When a (110) slab of antifluorite dipotassium hexachloroplatinate (slab thickness = 3.4 Å) is calculated with PBE0@PBE, the calculated lowest direct band-gap energy E_dir is 4.488 eV.